tetragonal ZrTiMo$_2$Si$_2$ (zirconium titanium molybdenum silicide) (space group P4mm, No. 99) by HSE06 (remark: without LO-TO splitting) => highest zone-center phonon frequency 406 cm-1
face-centered cubic Pd, -1.6% biaxial strain in the (110) plane by GFN1-xTB (tight binding) => energy relative to the unstrained cell 1.319 meV/atom, mean in-plane stress, positive in tension -1.399 GPa
MgInAlO4 (space group Imma) by r²SCAN+D3(BJ) => hole mass (harmonic mean over directions) 1.431 m_e
orthorhombic intermetallic ZrPtZnIn (space group Imm2, No. 44) by WC => calculated band gap 0.00 eV